Computed values

* YAlSc4N6 (Cm): r²SCAN mixing energy relative to YSc2N3 and AlSc2N3 in the C2/m structure 13.37 meV per atom